We ran DFT-r2SCAN on molecular O₂ at an interstitial site in a-InGaZnO₄ with a reduced density of 5.53 g/cm³ (site by a void, relaxed structure for q = 0: triplet O₂, zero metal coordination on each O) (remark: a learned potential made the glass; not checked against measurements, and a related check on crystals missed; one site in one model) and found that its (0/2−) level's depth below the conduction band minimum is 0.43 eV.
When an excess fluorine atom in a-Ti₃₅Al₁₅N₅₀ (averaged over cells, 50% occupancy of the most stable site in equilibrium with ideal F₂ gas) is calculated with PBEsol on rescaled r²SCAN geometries (remark: not checked against measurements; a most stable site has a host atom moved to another place, and a lower one may have been missed; a learned potential made the glass), the log₁₀[p_gas(25 °C)/bar] is -148.0, the log₁₀[p_gas(100 °C)/bar] is -116.5 and the log₁₀[p_gas(400 °C)/bar] is -60.7.
We ran PBEsol on HSE06 geometries on a fluorine-on-oxygen substitution next to the hydrogen interstitial in ordered Hf₀.₅Zr₀.₅O₂ (Pc) (polar orthorhombic phase, Hf and Zr in alternate (001) planes, charge -1, spin 1/2, on the O site with 1 Hf and 2 Zr at a mean 2.11 Å, about C1 symmetry, nucleus: Hf with 7 O at 2.04 to 2.25 Å, 3.45 Å from the atom with the most spin) (remark: this charge is never the stable one) and found that its Voronoi spin population of the atom is 0.007 electrons.
We ran r²SCAN+rVV10//PBE0-D3(BJ) on the gas-phase reaction Al(CH3)I2 → AlI2 + CH3 (remark: not checked against measurements) and found that its Δ_rH(298 K) is 305.9 kJ/mol.
Experimentally, Si (Fd-3m) has a defect level above the valence band of 0.4 eV (for Fe, donor) and a defect level below the conduction band of 0.72 eV (for Fe, 300 K, donor). When Fe on Si's site in diamond cubic Si (Fd-3m) (net spin 3 μB at charge +1 and 4 μB at charge 0) is calculated with DD-r²SCAN (remark: the spin is unsure), the (+/0) level relative to the valence band maximum is 0.13 eV and the (+/0) level's depth below the conduction band minimum is 1.02 eV.
When the gas-phase dissociation WF3Cl3 → WF3Cl2 + Cl is calculated with PBE0-D3(BJ)//ωB97X-D3(BJ) (remark: not checked against measurements), the D_0 is 2.68 eV.
We ran HSE06-D3//r²SCAN+rVV10 on SiH₃(NiPr₂) on amorphous Al₂O₃ with 7.2 OH/nm² (coverage 0.90 × 10¹⁴ cm⁻², molecular state) (remark: not checked against measurements; one small patch, and a learned potential made the glass; the surface is metastable, as it has a lower form) and found that its E_slab+ads − E_slab − E_ads,free is -1.05 eV.
When RuO(CH2CHCHCH2) adsorbed on Ru(10-15) is calculated with rev-vdW-DF2 (remark: this method missed its lab check; a bond is so stretched that an adsorbate may be little more than its pieces), the formation energy relative to Ru(s), CH₄(g), H₂O(g) and H₂(g) is 1.89 eV.